When Zn2CdHgS3Se (Pm) (ε_biax = +2.4% in the (001) plane, all other strains zero) is calculated with evGW0@r²SCAN, the calculated smallest direct gap is 1.483 eV.
We ran DFT-PBEsol on Rb2CsNbSe4 (I-42m) (remark: without LO-TO splitting) and found that its highest zone-center phonon frequency is 314 cm-1.
We ran rVV10 on Ti3S3Se2Te (R3) (at 1 GPa) (remark: without LO-TO splitting) and found that its highest zone-center phonon frequency is 343 cm-1.
When two-layer pseudowollastonite (CaSiO3) (C2/c) (uniaxial strain ∥ [001]: -1.2%) is calculated with M06-SX, the calculated band gap is 6.81 eV.
When BaZnAgGe2 (I-4m2) is calculated with DFT-PBEsol, the volume is 21.5 Å³/atom.
We ran DFT-r2SCAN on Ag2Al2Se2TeS (P1) (remark: without LO-TO splitting) and found that its highest zone-center phonon frequency is 410 cm-1.
When BaIr2Co (R3m) is calculated with DFT-r2SCAN, the net magnetic moment is 0.63 μB/atom.
We ran rVV10 on CoRh3O8 (R-3m) and found that its density of states within about 0.4 eV of the Fermi level is 0.858 states/eV per atom, its spin polarisation near the Fermi level is -15.39 % and its largest spin moment on one atom is 0.567 μB.
When marcasite-type RuAs2 (uniaxial strain ∥ [001]: +1%) is calculated with DFT (LDA), the energy relative to the unstrained cell is 1.097 meV/atom and the uniaxial stress, positive in tension is 2.395 GPa.
We ran DFT-HSE06 on K2AlInTe4 (I-42m) and found that its volume is 34.2 Å³/atom.
When Mg5Cd3C4 (P-43m) is calculated with DFT-HSE06, the formation energy is 0.53 eV/atom.
When NiCo2SiGe (P-6m2) (P = 6 GPa) is calculated with DFT-PBEsol, the volume is 11.6 Å³/atom.
When CaSn2 (Cmcm) is calculated with DFT (LDA), the formation energy is -0.46 eV/atom.
When NiSe (Fm-3m) is calculated with BLYP, the calculated band gap is 0.00 eV.
When Ca3SSe2 (P-3m1) is calculated with DFT-PBEsol, the elastic Debye temperature is 368.1 K.
We ran DFT-PBEsol on CsYHgF6 (P312) (uniaxial strain ∥ [0001]: +1%) and found that its volume is 22.3 Å³/atom.